Task: estimate the DFT (r2SCAN) result for Si0.94Ca0.06O1.25N0.46 glass (remark: a learned potential made the glass).
Answer: static relative permittivity 5.36

Task: estimate the r2SCAN+rVV10 result for La2O3–Nb2O5–ZrO2 glass (44.6 mol% La2O3, 33.9 mol% Nb2O5, 21.4 mol% ZrO2) (remark: a learned potential made the glass).
Answer: density (d) 5.632 g/cc, elastic modulus 85.4 GPa, ⟨CN_cation⟩ 6.51, mean bond length ⟨d⟩ 2.282 Å and energy of formation from the elements -3.44 eV per atom

Task: estimate the r2SCAN+rVV10 result for Al2O3–Ta2O5–HfO2 glass (61.3 mol% Al2O3, 27.4 mol% Ta2O5, 11.3 mol% HfO2) (remark: a learned potential made the glass).
Answer: density (d) 5.481 g/cc, elastic modulus 145 GPa, ⟨CN_cation⟩ 5.08, mean bond length ⟨d⟩ 1.889 Å and energy of formation from the elements -3.18 eV per atom

Task: estimate the DFT (r2SCAN) result for amorphous C35B30N20Si15 at 2.586 g/cm³ (remark: a learned potential made the glass).
Answer: static relative permittivity 10.9

Q: What does r2SCAN with HSE06's shift give for Al2O3–B2O3–TiO2 glass (67.6 mol% Al2O3, 22.9 mol% B2O3, 9.5 mol% TiO2) (remark: a learned potential made the glass)?
A: The refractive index at 633 nm is 1.672.

Task: estimate the DFT (r2SCAN) result for Mo38W12Si10B40 glass (at.%) (remark: a learned potential made the glass).
Answer: density (d) 9.328 g/cc, ⟨CN⟩ 10.7, mean bond length ⟨d⟩ 2.532 Å and energy of formation from the elements -0.0653 eV per atom

Task: estimate the DFT (r2SCAN) result for Co54Fe18B28 glass (at.%) (remark: a learned potential made the glass).
Answer: density (d) 7.866 g/cc, ⟨CN⟩ 12.0, mean bond length ⟨d⟩ 2.377 Å and energy of formation from the elements -0.0224 eV per atom

Task: estimate the DFT (r2SCAN) result for B30C15H41N14 glass (mass density 1.856 g cm⁻³) (remark: a learned potential made the glass).
Answer: static relative permittivity 5.86

Q: What does r2SCAN+rVV10 give for ZnO–SiO2–WO3 glass (57 mol% ZnO, 23 mol% SiO2, 20 mol% WO3) (remark: a learned potential made the glass)?
A: The density (d) is 4.961 g/cc, the elastic modulus is 57.7 GPa, the ⟨CN_cation⟩ is 4.33, the mean bond length ⟨d⟩ is 1.868 Å and the energy of formation from the elements is -2.14 eV per atom.

Task: estimate the DFT (r2SCAN) result for amorphous Si93La7 oxide (remark: a learned potential made the glass).
Answer: static relative permittivity 5.32

Task: estimate the r2SCAN with HSE06's shift result for Sb6Te54Se40 glass (at.%) (remark: a learned potential made the glass).
Answer: refractive index at 1550 nm 4.386

Q: What does r2SCAN+rVV10 give for B50C50 glass (mass density 2.507 g cm⁻³) (remark: a learned potential made the glass)?
A: The elastic modulus is 334 GPa, the ⟨CN⟩ is 4.04, the mean bond length ⟨d⟩ is 1.620 Å, the energy of formation from the elements is 0.368 eV per atom and the mean normal stress (positive in compression) is 3.1 GPa.

Task: estimate the r2SCAN+rVV10 result for Si18Te69Se13 glass (at.%) (remark: a learned potential made the glass).
Answer: density (d) 4.862 g/cc, elastic modulus 17.0 GPa, ⟨CN⟩ 2.46, mean bond length ⟨d⟩ 2.604 Å and energy of formation from the elements -0.0134 eV per atom

Q: What does DFT (r2SCAN) give for SiO2–B2O3–Al2O3 glass (78 mol% SiO2, 12.2 mol% B2O3, 9.8 mol% Al2O3) (remark: a learned potential made the glass)?
A: The static relative permittivity is 4.27.

Task: estimate the r2SCAN with HSE06's shift result for amorphous Ge47Sb23S30 (remark: a learned potential made the glass).
Answer: refractive index at 1550 nm 4.530

Q: What does r2SCAN with HSE06's shift give for Al0.78Y0.12B0.1O0.6N0.6 glass (remark: a learned potential made the glass)?
A: The calculated Tauc-plot optical bandgap is 4.44 eV and the refractive index at 633 nm is 1.921.

Q: What does DFT (r2SCAN) give for SiO2–K2O–B2O3–Na2O glass (70.1 mol% SiO2, 19.5 mol% K2O, 5.2 mol% B2O3, 5.2 mol% Na2O) (remark: a learned potential made the glass)?
A: The static relative permittivity is 5.58.

Q: What does a learned potential give for Ge11.5Si11As24Se53.5 glass (at.%)?
A: The mass per unit volume is 3.907 g/cc, the total atom concentration is 32.83 atoms/nm³ and the ⟨r⟩ is 2.701.

Task: estimate the r2SCAN with HSE06's shift result for SiO2–ZnO–Al2O3 glass (67.4 mol% SiO2, 23.9 mol% ZnO, 8.7 mol% Al2O3) (remark: a learned potential made the glass).
Answer: calculated Tauc-plot optical bandgap 4.89 eV and refractive index at 633 nm 1.553

Task: estimate the r2SCAN+rVV10 result for Al2O3–SiO2–Y2O3 glass (37.8 mol% Al2O3, 42.5 mol% SiO2, 19.7 mol% Y2O3) (remark: a learned potential made the glass).
Answer: density (d) 3.490 g/cc, elastic modulus 102 GPa, ⟨CN_cation⟩ 4.77, mean bond length ⟨d⟩ 1.936 Å and energy of formation from the elements -3.31 eV per atom

Task: estimate the r2SCAN with HSE06's shift result for Ga9Si36As22Se33 glass (at.%) (remark: a learned potential made the glass).
Answer: refractive index at 1550 nm 2.900

Task: estimate the r2SCAN+rVV10 result for Ge36Te29Se35 glass (at.%) (remark: a learned potential made the glass).
Answer: density (d) 4.865 g/cc, elastic modulus 21.4 GPa, ⟨CN⟩ 2.71, mean bond length ⟨d⟩ 2.508 Å and energy of formation from the elements -0.0825 eV per atom

Q: What does r2SCAN with HSE06's shift give for Ge25Sb38Te37 glass (at.%) (remark: a learned potential made the glass; this method failed a lab check: Tauc gap, between like materials)?
A: The calculated Tauc-plot optical bandgap is 0.405 eV.

Task: estimate the DFT (r2SCAN) result for Ge34Te26S40 glass (at.%) (remark: a learned potential made the glass).
Answer: static relative permittivity 12.5

Task: estimate the r2SCAN+rVV10 result for amorphous Al50Si50 oxynitride with 6% N (remark: a learned potential made the glass).
Answer: density (d) 2.715 g/cc, elastic modulus 109 GPa, ⟨CN_cation⟩ 4.21, mean bond length ⟨d⟩ 1.727 Å and energy of formation from the elements -2.91 eV per atom

Q: What does r2SCAN+rVV10 give for Bi2O3–SiO2 glass (43.9 mol% Bi2O3, 56.1 mol% SiO2) (remark: a learned potential made the glass)?
A: The density (d) is 6.627 g/cc, the elastic modulus is 51.8 GPa, the ⟨CN_cation⟩ is 4.81, the mean bond length ⟨d⟩ is 2.085 Å and the energy of formation from the elements is -2.05 eV per atom.

Q: What does DFT (r2SCAN) give for ZrO2–La2O3–TiO2 glass (57.1 mol% ZrO2, 14.3 mol% La2O3, 28.6 mol% TiO2) (remark: a learned potential made the glass)?
A: The static relative permittivity is 26.2.

Q: What does r2SCAN with HSE06's shift give for amorphous Si50La40Zr10 oxynitride with 20% N (remark: a learned potential made the glass)?
A: The calculated Tauc-plot optical bandgap is 4.24 eV and the refractive index at 633 nm is 1.934.

Q: What does r2SCAN+rVV10 give for ZnO–SiO2–WO3 glass (56 mol% ZnO, 24 mol% SiO2, 20 mol% WO3) (remark: a learned potential made the glass)?
A: The density (d) is 4.938 g/cc, the elastic modulus is 59.3 GPa, the ⟨CN_cation⟩ is 4.30, the mean bond length ⟨d⟩ is 1.865 Å and the energy of formation from the elements is -2.15 eV per atom.

Q: What does DFT (r2SCAN) give for Mo55Al5B40 glass (at.%) (remark: a learned potential made the glass)?
A: The density (d) is 8.185 g/cc, the ⟨CN⟩ is 11.4, the mean bond length ⟨d⟩ is 2.567 Å and the energy of formation from the elements is -0.107 eV per atom.

Q: What does DFT (r2SCAN) give for amorphous Si64Al20Ge16 oxide (remark: a learned potential made the glass)?
A: The static relative permittivity is 4.57.

Task: estimate the r2SCAN+rVV10 result for Bi2O3–BaO glass (48.1 mol% Bi2O3, 51.9 mol% BaO) (remark: a learned potential made the glass).
Answer: density (d) 7.047 g/cc, elastic modulus 34.4 GPa, ⟨CN_cation⟩ 5.00, mean bond length ⟨d⟩ 2.441 Å and energy of formation from the elements -1.80 eV per atom